* Tc2FeP4 [C2/m]: DFT (r2SCAN) crystal density 6.57 g cm⁻³, E_hull (compound itself excluded from the hull) 36 meV atom⁻¹, E_coh 4.91 eV per atom, DOS at E_F 0.36 per eV per atom
* RbLi2AcF6 [R32], NM calculation: DFT (r2SCAN) volume 12 Å³/atom
* Cu2GaAlSe2S2 [C2]: DFT (r2SCAN) volume 20 Å³/atom
* ScCN2H(CN2) [Cm]: hybrid DFT (HSE06) calculated E_gap 3.9 eV
* NdAgSb2 [P4/nmm], wavelength: 633, thickness: 10: r2SCAN+rVV10, from the optical spectrum conduction-electron plasma energy 4.59 eV
* Li2ScBi [Fm-3m]: DFT (PBEsol) formation enthalpy -0.2 eV per atom
* Sr3Cu2S2F4 [I4/mmm]: optB86b-vdW volume 17 Å³/atom
* Li2MgPt4Zn [P4/mmm]: DFT (r2SCAN) crystal density 13.39 g cm⁻³, E_hull (compound itself excluded from the hull) 26 meV atom⁻¹, E_coh 4.32 eV per atom, DOS at E_F 0.26 per eV per atom
* Sn2Sb2Te5 [P-3m1], start: r²SCAN: GW (G₀W₀@r2SCAN) calculated E_gap 0.5 eV
* Cu2CoAlO4 [P2/m]: DFT (r2SCAN) crystal density 5.85 g cm⁻³, E_hull (compound itself excluded from the hull) -3 meV atom⁻¹, E_coh 5.13 eV per atom
* Ta2B2O7(C2O4) [Cm]: DFT (PBE) volume 18 Å³/atom
* LiLaAu2P2 [P-3m1]: DFT (r2SCAN) formation enthalpy -0.9 eV per atom
* elpasolite K2NaScF6 [Fm-3m]: r2SCAN+rVV10 crystal density 2.93 g cm⁻³, E_hull (compound itself excluded from the hull) -31 meV atom⁻¹, E_coh 4.86 eV per atom
* cadmium carbodiimide (CdCN2) [R3m]: DFT (r2SCAN) electronic part of the relative permittivity at the r²SCAN level 3.36
* LaPtH3 [I4/mcm]: DFT (r2SCAN) formation enthalpy -0.6 eV per atom
* Nb2MoAl [P42/mmc]: DFT (r2SCAN) volume 17 Å³/atom
* YScIr2 [Fm-3m]: DFT (r2SCAN) net magnetic moment μ 0.0 μB/atom
* Cs3In4Ga5 [I-4m2]: r2SCAN with independent particles and r2SCAN's gap, at long wavelengths Δn(ω→0) in the IPA 0.457, long-wavelength refractive index (IPA) 5.30
* ordered LiIn1.5Al0.5 [Pmma]: DFT (r2SCAN) width of the photon-energy interval showing hyperbolic behaviour 0.00 eV, C* value in CIELAB colour space 3, lightness in CIE L*a*b* colour space 89, CIE a* -2, CIELAB yellow-blue coordinate b* -2, minimum ħω_p over polarizations 3.46 eV
* CdZnSi2As4 [I-4]: r2SCAN+rVV10 ε_s 13
* CuPaCl6 [P1], NM calculation: DFT (r2SCAN) crystal density 3.60 g cm⁻³, E_coh 4.01 eV per atom
* Hf3Pt3ZnSb2 [Imm2]: hybrid DFT (HSE06) formation enthalpy -1.1 eV per atom
* SrRhSi2 [Cmcm]: DFT (r2SCAN) formation enthalpy -0.7 eV per atom
* BPO4 [P-43n]: r2SCAN+rVV10 net magnetic moment μ 0.0 μB/atom
* Co3SnGe2 [P6/mmm]: DFT (r2SCAN) crystal density 8.53 g cm⁻³, E_hull (compound itself excluded from the hull) 7 meV atom⁻¹, E_coh 4.26 eV per atom, DOS at E_F 0.32 per eV per atom
* Li2CaTa2O7 [I4/mmm]: DFT (r2SCAN) volume 12 Å³/atom
* PdTl [P6/mmm]: DFT (r2SCAN) calculated E_gap 0.0 eV
* Li3UO4 [Pm-3m]: r2SCAN+U crystal density 6.65 g cm⁻³, E_hull (compound itself excluded from the hull) 257 meV atom⁻¹
* PbSi2O6 [C2]: DFT (r2SCAN) splitting between the top two valence bands at the VBM 0.32 eV, smallest energy separation to the next band among states near the valence band maximum 0.13 eV, magnitude of the exchange splitting of the conduction band edge 0.00 eV, splitting between the spin-up and spin-down valence band maxima 0.00 eV
* SrCdSn [Pnma]: DFT (r2SCAN) crystal density 6.05 g cm⁻³, E_hull (compound itself excluded from the hull) 5 meV atom⁻¹, E_coh 2.67 eV per atom, DOS at E_F 0.15 per eV per atom
* LiCoTiO4 [Imma]: r2SCAN+rVV10 volume 10 Å³/atom
* ordered In0.5Al0.5Te [R3m]: a calculation of effective masses (r2SCAN on HSE06+D3's structure, without spin-orbit coupling) average effective mass of holes 0.30 mₑ, m*_DOS,e 0.68 mₑ, lightest principal electron mass 0.27 mₑ, m*_e along the heaviest axis 0.33 mₑ, energy separation to the next conduction band at the CBM 1.20 eV, density of states effective mass of holes m_dh 0.48 mₑ